free-standing Hf₀.₅Zr₀.₅O₂ slab (parent phase: polar orthorhombic Pca21, orientation: (100), cation layers: 4), clean slab, polar axis along c, alternating Hf/Zr layers, in-plane lattice constants optimized, areas and face polarity labels taken from the as-cut slab by one-shot HSE06 on r2SCAN+rVV10 orbitals and geometries (remark: not checked against measurements; the film left that phase as it relaxed, and what it became depends on the search; the k-mesh can miss a band edge) → χ (P⁺ surface) 3.02 eV, χ (P⁻ surface) 3.02 eV
a free-standing (001) film of 2 cation layers cut from polar orthorhombic (Pca21) HfO2, polar axis c, with 2 H2O taken up on each face per 26 Å² cell by r2SCAN+rVV10 (remark: not checked against measurements; it may have no barrier to the lower form; sensitive to the arrangement of H; only metastable; the k-mesh can miss a band edge) → E_ea relative to the bulk conduction-band edge (positively polarised face) 0.48 eV, EA (bulk band edge, negative polar face) 0.87 eV